| crystal | space group | case | method | remark | Voronoi atomic spin population ρ [electrons] |
|---|---|---|---|---|---|
| o-hafnia | Pca2₁, orthorhombic | point defect C_O, charge +3, spin 1/2, on the O site with 4 Hf at a mean 2.18 Å, about C1 symmetry, nucleus: Hf with 6 O at 2.02 to 2.32 Å and 1 C at 2.25 Å, 2.25 Å from the atom with the most spin | DD-PBE0 on HSE06 geometries | the electron may be partly the host's own | 0.074 |